HSE06 run on Ag1 La7 Mn8 O24 (Pm-3m, no. 221) finished: largest magnitude of the magnetisation integrated over one Mn-centred atomic sphere = 3.28 μB